## InCaCl3 in #63, neutral V_Cl center (site 2 of 2), 30-atom cell, from the pure elements
r2SCAN meta-GGA results
remark: doubtful: it includes the strain energy of another functional's geometry
defect formation energy: 4.26 eV

## Al4Ag2Ni in #107, neutral V_Al center (next to 4 Ni), 35-atom cell, from the pure elements
DFT-LDA results
remark: doubtful: it includes the strain energy of another functional's geometry
defect formation energy: 1.60 eV

## SnAl3Pt4La2 in #115, neutral V_Pt center (site 1 of 3), 30-atom cell, from the pure elements
rVV10 results
remark: doubtful: it includes the strain energy of another functional's geometry
defect formation energy: 1.96 eV

## Ga2Cu2LaMg in #12, neutral La_Cu center, 24-atom cell, from the pure elements
PET-MAD-S 1.6 (machine-learned potential) results
defect formation energy: 1.42 eV

## Li2BaMnV2O8 in P-3, neutral O vacancy (4-fold site), 42-atom cell, from the pure elements
r2SCAN+rVV10 results
remark: doubtful: it includes the strain energy of another functional's geometry
defect formation energy: 5.74 eV

## InPdCa2 in #123, neutral H_i center, 32-atom cell, from the pure elements
r2SCAN+SOC results
defect formation energy: -0.43 eV

## Ga4Pt6Sr in #187, neutral C_i center, 33-atom cell, from the pure elements
rev-vdW-DF2 results
remark: doubtful: it includes the strain energy of another functional's geometry
defect formation energy: 3.44 eV

## Au2RbCs3P2 in #6, neutral Au_Cs center (site 1 of 3), 32-atom cell, from the pure elements
r2SCAN meta-GGA results
defect formation energy: 0.64 eV